Calculated properties

## a-SiO2 with an areal fluorine density of 4.1×10¹⁴ cm⁻², ligand transfer F* + Hacac → acac* + HF, which hands acac to a top Si atom (originally bonded to 3 O and 1 F), surface unit cell of 1.45 nm²
ωB97M-V//r2SCAN+rVV10 results
remark: r2SCAN+rVV10 missed its lab check on barriers; a higher saddle may lie on the way; one patch of a glass that a learned potential made
energy barrier from the adsorbed state: 1.07 eV
apparent activation barrier relative to the separated reactants: 0.38 eV
reverse reaction barrier with the products still adsorbed: 0.24 eV
largest cumulative energy rise from any state to a later one on the reaction and desorption pathway: 1.07 eV

## an adlayer of CH on Si-terminated C49-TiSi2(021) (axes a < c < b), 1.36 nm² cell
optB88-vdW//rev-vdW-DF2 results
remark: not checked against measurements; the surface itself rearranges
E_f per adsorbate at 9.6 nm⁻² (average, referenced to CH4(g) and H2(g)): 1.37 eV
E_f per adsorbate at 11.1 nm⁻² (average, referenced to CH4(g) and H2(g)): 1.43 eV
E_f per adsorbate at 11.8 nm⁻² (average, referenced to CH4(g) and H2(g)): 1.51 eV

## beta-gallium oxide [C2/m], Ge–H complex (Ge_Ga–H_i), charge 0, at a 4-fold site of Ga, C1 symmetry, atom: the defect's H, with 1 Ge and 1 Ga as neighbours
DFT-r2SCAN results
Ge–H–Ga bond angle: 107 deg

## gaseous CuCl(C2Me2)⁻, doublet, anion of: (2-butyne)chlorocopper
ωB97X-D3(BJ) results
ZPE correction: 2.324 eV

## m-zirconia, Cl–F complex (Cl_O–F_i), charge +2, on the O site with 3 Zr at 2.05 to 2.16 Å, atom: Cl with 2 O at 1.78 to 2.05 Å and 5 Zr at 2.47 to 3.23 Å, part of the defect
HSE06 ΔSCF on r2SCAN geometries results
remark: such values missed their lab check, which had only other elements
ΔEB(Cl 2p) relative to Cl_O (q = +1): 2.06 eV

## reaction Mo((CH3)3CN)(N(CH3)2)* → Mo(N(CH3)2)* + (CH3)3CN* on Mo/N-terminated β-Mo2N(001)
harmonic transition-state theory on RPBE//rev-vdW-DF2 results
remark: the program warned about an electronic state; a much lower path may exist; an earlier saddle may be higher
log10 of the rate constant of the forward reaction in s⁻¹ at 200 °C: -5.5
log10 of the rate constant of the forward reaction in s⁻¹ at 300 °C: -2.3
log10 of the rate constant of the forward reaction in s⁻¹ at 400 °C: 0.0

## fragmentation of adsorbed CH3OH into CH3 and OH adspecies on Al-terminated RuAl(100)
RPBE//rev-vdW-DF2 results
remark: a structure isn't fully relaxed
activation energy from the adsorbed reactant: 0.84 eV
ETS relative to the gas-phase reactant: 0.54 eV

## gaseous MgI(OH), name: hydroxoiodomagnesium
CCSD(T)//ωB97X-D3(BJ) results
remark: not checked against measurements
vertical ionization potential: 9.75 eV
AIE: 9.46 eV
vertical electron affinity: 0.25 eV
adiabatic electron affinity Eea: 0.82 eV
anion VDE: 1.66 eV

## monoclinic (P21/c) Hf0.5Zr0.5O2 with Gd on 6.25% of the cation sites and compensating vacancies on 1.56% of the O sites, clamped to the polar phase's (001) plane at 0% biaxial strain, in its own lowest orientation, one quasi-random Hf15Zr15Gd2O63 cell
DFT-r2SCAN results
remark: not checked against measurements
shortest axis of the pseudocubic unit cell: 5.070 Å
intermediate pseudocubic lattice parameter: 5.284 Å
longest pseudocubic lattice parameter: 5.329 Å

## lone copper atom on ruthenium (0001) carrying 25% of a monolayer of nitrogen
r2SCAN+rVV10 results
remark: this method missed its lab check on metal adatoms; the slab's magnetism may be an artefact; the added element's arrangement is assumed
ΔE_ads from the free atom (negative = exothermic): -3.210 eV

## Al/Sc-terminated Al3Sc(111) with an adlayer of H atoms, 1.16 nm² surface supercell
rev-vdW-DF2 results
WF at 10.3 per nm²: 4.08 eV
mean net charge per adsorbate from Bader analysis, coverage 10.3 per nm²: -0.83 e
WF at 13.8 per nm²: 4.25 eV
mean net charge per adsorbate from Bader analysis, coverage 13.8 per nm²: -0.77 e
WF at 17.2 per nm²: 4.11 eV
WF at 23.2 per nm²: 4.47 eV

## clean TiN(100), reaction SiMe3(NMe2) → C5H14NSi* + H* (by C-H scission, on the surface's metal atoms; SiMe3(NMe2) = (dimethylamino)trimethylsilane), 1.16 nm² surface unit cell
r2SCAN+rVV10 results
remark: this method missed its lab check on barriers
reaction barrier from the adsorbed state: 1.55 eV
ΔETS (vs. separated reactants): 0.33 eV

## the reaction SiHN(CH3)2* → N(CH3)2* + SiH* on Si-terminated Mo3Si(110)
rev-vdW-DF2 results
r(N···Si) of the scissile bond in the transition structure: 2.80 Å
ν_imag of the transition state (magnitude, slab frozen): 119 cm^-1
net QTAIM charge on the adsorbate in the transition state: -0.75 e
zero-point vibrational energy correction to the forward reaction barrier: -0.07 eV

## gas-phase reaction Hdmap → CH3N(CH3)CH2CHCH2 + H2O, Hdmap: 1-dimethylamino-2-propanol
RPBE//PBE0-D3(BJ) results
remark: the same calculation in ωB97M-V missed its lab check on main-group barriers
enthalpy of activation at 298 K for a single step: 240.9 kJ mol⁻¹

## Ru substituting for Ni at the Σ3 (112)[1-10] symmetric tilt grain boundary in CsCl-type NiAl, 1.24 solute atoms per nm²
r2SCAN + Landauer transport results
remark: this method missed its lab check on pure metals' clean boundaries; may not be converged
additional specific resistance due to the solute: 0.1 fΩ m²
area-specific resistance: 0.391 fΩ m²
average electron reflection coefficient: 29.0 %
Landauer conductance per unit area: 0.7430 ×10¹⁵ S/m²

## gas-phase reaction ZnH(NEtMe) → ZnH + NEtMe
a collision-limit estimate on ωB97M(2)//PBE0-D3(BJ) results
remark: not checked against measurements
upper bound on log10(k∞/s⁻¹) at 200 °C: -15.5
upper bound on log10(k∞/s⁻¹) at 300 °C: -9.7
upper bound on log10(k∞/s⁻¹) at 400 °C: -5.6